DFT results

Cr2VO6 [P2_1, #4] by r2SCAN+U -> net magnetization 0.56 μ_B/atom
ThSiO4 [I4_1/a, #88] by r2SCAN+rVV10 -> net magnetization 0.00 μ_B/atom